Zr3Pd2Ni2Bi2Sb2 (space group Pm) / PBEsol+DMFT / largest long-lived d-shell local moment in the paramagnetic state: 0.047 Bohr magnetons / largest unscreened (instantaneous) d-shell local moment: 0.976 Bohr magnetons / quasiparticle mass enhancement factor m*/m_b: 1.078
LuNi4Ga2Al (space group R-3m), +0.5% biaxial strain in the (10-10) plane / PBEsol+DMFT / largest long-lived d-shell local moment in the paramagnetic state: 0.054 Bohr magnetons / largest unscreened (instantaneous) d-shell local moment: 0.970 Bohr magnetons / quasiparticle mass enhancement factor m*/m_b: 1.184
YCoNi3Sn6 (space group Cm), -2% biaxial strain in the (001) plane / PBEsol+DMFT / largest long-lived d-shell local moment in the paramagnetic state: 0.135 Bohr magnetons / largest unscreened (instantaneous) d-shell local moment: 1.332 Bohr magnetons / quasiparticle mass enhancement factor m*/m_b: 1.175
NiFe (space group R-3m) / PBEsol+DMFT / largest long-lived d-shell local moment in the paramagnetic state: 2.009 Bohr magnetons / largest unscreened (instantaneous) d-shell local moment: 2.479 Bohr magnetons
V3CoGaTe8 (space group R3m) / PBEsol+DMFT (remark: doubtful: the cell's symmetry or starting geometry may have kept it from a lower structure) / largest long-lived d-shell local moment in the paramagnetic state: 1.365 Bohr magnetons / largest unscreened (instantaneous) d-shell local moment: 2.263 Bohr magnetons / quasiparticle mass enhancement factor m*/m_b: 2.781
KNiRhCl6 (space group P312) / PBEsol+DMFT / largest long-lived d-shell local moment in the paramagnetic state: 1.861 Bohr magnetons / largest unscreened (instantaneous) d-shell local moment: 1.900 Bohr magnetons
Cr8InGa (space group P4/m), +4.5% shear strain between [110] and [001] / PBEsol+DMFT / largest long-lived d-shell local moment in the paramagnetic state: 0.231 Bohr magnetons / largest unscreened (instantaneous) d-shell local moment: 2.018 Bohr magnetons / quasiparticle mass enhancement factor m*/m_b: 1.339
Hf2VB6 (space group P6/mmm) / PBEsol+DMFT / largest long-lived d-shell local moment in the paramagnetic state: 0.524 Bohr magnetons / largest unscreened (instantaneous) d-shell local moment: 1.836 Bohr magnetons / quasiparticle mass enhancement factor m*/m_b: 1.457
PdAl2F5 (space group P4/mmm) / PBEsol+DMFT / largest long-lived d-shell local moment in the paramagnetic state: 1.673 Bohr magnetons / largest unscreened (instantaneous) d-shell local moment: 1.751 Bohr magnetons
TiTa2Mo (space group Fm-3m) / PBEsol+DMFT / largest long-lived d-shell local moment in the paramagnetic state: 0.329 Bohr magnetons / largest unscreened (instantaneous) d-shell local moment: 1.731 Bohr magnetons / quasiparticle mass enhancement factor m*/m_b: 1.126
CoCuAs (space group F-43m) / PBEsol+DMFT / largest long-lived d-shell local moment in the paramagnetic state: 0.364 Bohr magnetons / largest unscreened (instantaneous) d-shell local moment: 1.465 Bohr magnetons / quasiparticle mass enhancement factor m*/m_b: 1.531
MnNiSb2 (space group P-3m1) / PBEsol+DMFT (remark: not the ground state) / largest long-lived d-shell local moment in the paramagnetic state: 3.414 Bohr magnetons / largest unscreened (instantaneous) d-shell local moment: 3.572 Bohr magnetons